## HgBeZn2S2Se2 in P2
HSE06 results
computed smallest direct gap: 2.082 eV

## orthorhombic Ge2C in #44
LAK results
computed band gap: 0.18 eV